NaCrVF6 in P42nm / DFT-PBE / largest atomic magnetic moment 2.72 Bohr magnetons / saturation magnetic polarisation Js 0.61 T / abs(P(EF)) 100 % / energy of the lowest non-ferromagnetic order relative to the ferromagnetic state 9 meV per magnetic atom
orthorhombic NiMnVO₄ in Imma, no. 74 / DFT-r2SCAN / largest atomic magnetic moment 3.82 Bohr magnetons / saturation magnetic polarisation Js 0.63 T / energy of the lowest non-ferromagnetic order relative to the ferromagnetic state -19.7 meV per magnetic atom
tetragonal Cu₂CoMnS₄ in I4̄2m, no. 121 / DFT-r2SCAN (remark: the magnetic order is undecided) / largest atomic magnetic moment 3.70 Bohr magnetons / saturation magnetic polarisation Js 0.24 T / abs(P(EF)) 72 % / energy of the lowest non-ferromagnetic order relative to the ferromagnetic state -69.9 meV per magnetic atom
orthorhombic Mn(BF₄)F in Cmc2₁, no. 36 / r²SCAN+U+rVV10 / largest atomic magnetic moment 4.17 Bohr magnetons / saturation magnetic polarisation Js 0.00 T / energy of the lowest non-ferromagnetic order relative to the ferromagnetic state -4 meV per magnetic atom
tetragonal Rb₂CoPdCl₆ in P4/mmm, no. 123 / r²SCAN+U+rVV10 / largest atomic magnetic moment 2.57 Bohr magnetons / saturation magnetic polarisation Js 0.00 T / energy of the lowest non-ferromagnetic order relative to the ferromagnetic state -64 meV per magnetic atom
orthorhombic Sc₂NpSe₆ in Cmcm, no. 63 / DFT-r2SCAN / largest atomic magnetic moment 3.28 Bohr magnetons / abs(P(EF)) 78 %
cubic nickel orthotitanate (Ni₂TiO₄) in Fd3̄m, no. 227 / r²SCAN+U / largest atomic magnetic moment 1.69 Bohr magnetons / saturation magnetic polarisation Js 0.64 T / energy of the lowest non-ferromagnetic order relative to the ferromagnetic state 1 meV per magnetic atom
monoclinic FeS₂O₆F₂ in C2, no. 5 / r²SCAN+U / largest atomic magnetic moment 3.51 Bohr magnetons / saturation magnetic polarisation Js 0.00 T / energy of the lowest non-ferromagnetic order relative to the ferromagnetic state -1 meV per magnetic atom